compound & space group & method & result \\
\hline
inverse spinel Zn$_{2}$SnO$_{4}$ & Imma & Boltzmann equation in the hybrid HSE06 & fractional contribution of the wave-like channel to κ$_{ph}$ at T = 300 K (BTE, HSE06 force constants) 3.55 %; κ$_{lat}$ anisotropy (most conductive over least conductive direction) at T = 300 K in HSE06 1.33; κ$_{L}$ along the lowest-κ$_{L}$ direction (HSE06, 300 K) 10.8 W/(m·K); average frequency-normalised phonon broadening at 300 K at the HSE06 level 2.3 %; average κ$_{L}$ at 300 K (HSE06, BTE) 12.05 W/(m·K) \\
hexagonal Au-Hg-Ga compound Au$_{2}$HgGa$_{2}$ & P6$_{3}$/mmc & Meep, on r²SCAN & contrast for dense lines and spaces on the mask 94.8 %; mask's best-focus shift between two pitches 15.0 nm \\